{"formula": "monoclinic ordered Zr0.5Ti0.5Si0.5Ge0.5", "sg": "Pm, #6", "case": "pressure: 4 GPa", "xc": "PBE", "density of states within about 0.2 eV of the Fermi energy [states/eV per atom]": 0.509}
{"formula": "trigonal Ti4Al2CN", "sg": "P-3m1, #164", "xc": "revPBE", "density of states within about 0.2 eV of the Fermi energy [states/eV per atom]": 0.450}
{"formula": "trigonal HfSn2Se6", "sg": "P-3m1, #164", "case": "in the unit cell of HfPt2Se6", "xc": "PBE", "density of states within about 0.2 eV of the Fermi energy [states/eV per atom]": 0.081}
{"formula": "hexagonal ordered Ta0.5Nb0.5Co3", "sg": "P-6m2, #187", "case": "+2.4% uniaxial strain parallel to [0001]", "xc": "PW91", "density of states within about 0.2 eV of the Fermi energy [states/eV per atom]": 0.938}
{"formula": "hexagonal niobium nitride (NbN)", "sg": "P63mc, #186", "xc": "r2SCAN", "density of states within about 0.2 eV of the Fermi energy [states/eV per atom]": 0.255, "average electron speed at the Fermi level [10⁵ m/s]": 3.393}
{"formula": "trigonal RhPt2", "sg": "P-3m1, #164", "case": "(0001) plane strained biaxially by +2.25%, remaining dimensions unchanged", "xc": "PBE", "density of states within about 0.2 eV of the Fermi energy [states/eV per atom]": 2.013, "average electron speed at the Fermi level [10⁵ m/s]": 3.359, "elastic strain energy [meV per atom]": 24.33, "average in-plane stress (σ_xx + σ_yy)/2 (tensile > 0) [GPa]": 10.92}
{"formula": "Co2VSi6", "sg": "P-3m1", "xc": "PBEsol", "density of states within about 0.2 eV of the Fermi energy [states/eV per atom]": 0.391}
{"formula": "Hf4TiCN4", "sg": "R3m", "case": "+1.5% uniaxial strain along [11-20]", "xc": "PBE", "density of states within about 0.2 eV of the Fermi energy [states/eV per atom]": 0.303, "elastic strain energy [meV per atom]": 2.853, "uniaxial stress (tension positive) [GPa]": 5.437}